Computed values

r2SCAN+SOC run on HfZrCTe in P63mc, neutral H interstitial, 32-atom cell, from the pure elements finished: formation energy E_f = 0.9 eV
GGA-PBEsol run on ZnPb2Sn2Te5 in Cm, No. 8 (remark: doubtful: a reported test of magnetic order or of stability may not show what is said of it) finished: harmonic average of the effective mass of holes over crystal directions = 0.231 mₑ
GGA-PBEsol run on Fe2MnSnN in P4/mmm, No. 123, Cu incorporated on the Fe sublattice (CuFe), substitution level 1/12 (remark: doubtful) finished: substitution energy E_sub = 1.2 eV
r²SCAN run on Ca2YAu2AgIn3 in Amm2, No. 38, (010) surface, t_film = 20.3 Å (remark: doubtful) finished: D(E) averaged from about 0.2 eV below to about 0.2 eV above EF = 0.548 states/eV per atom
GGA-PBEsol run on MnCo2Ga8 in Cmmm, No. 65, (110) surface, t_film = 19.2 Å finished: vacuum work function = 4.5 eV
PET-OMat-S (machine-learned potential) run on TbIr2B2 in Fddd, No. 70, (100) surface, t_film = 4.4 Å finished: specific surface energy = 1.7 J m-2
GGA-PBEsol run on LaGa3Al4O12 in Cm, No. 8 (remark: doubtful: the cell and its end members may not have kept one structure) finished: enthalpy of mixing ΔH_mix from the P21/m end members LaAlO3 and GaAlO3 = 79.58 meV atom⁻¹
r2SCAN+D3(BJ) run on AgBrCl in Cm, sheet, 3 layers finished: D(E) averaged from about 0.2 eV below to about 0.2 eV above EF = 0.787 states/eV per atom
r²SCAN run on MgBi2Te4, Zr substituting for Bi in a sheet, 1 in 8 (remark: doubtful) finished: vacuum work function = 4.2 eV
rMS-RPBEl run on BaCrO4 in Pnma, No. 62, (100) surface, t_film = 4.5 Å finished: electron affinity (EA) = 3.3 eV
MACE-MPA-0 (machine-learned potential) run on chalcopyrite AgAlTe2, Hf incorporated on the Ag sublattice (HfAg), substitution level 1/10 finished: substitution energy E_sub = 1.6 eV
GGA-PBEsol run on Nb3Cd2 in Fmmm, No. 69 finished: mean atomic volume = 19 Å³/atom
r²SCAN run on YAlCO in R-3m, No. 166, (11-20) surface, t_film = 5.2 Å finished: IP = 3.3 eV
HSE12s run on MnNiCu2 in I4/mmm, No. 139, (100) surface, t_film = 5.3 Å finished: calculated band gap = 0.0 eV
r²SCAN run on Sc2As in P4/nmm, No. 129, (100) surface, t_film = 11.8 Å finished: vacuum work function = 3.4 eV
GGA-PBEsol run on wurtzite GaAs, Ta incorporated on the Ga sublattice (TaGa), substitution level 1/24 (remark: doubtful: the moment doesn't fit the electron count, so bands are partly filled on this k-mesh) finished: total magnetic moment per cell = 1.75 μ_B, highest spin moment of any atom = 0.790 μ_B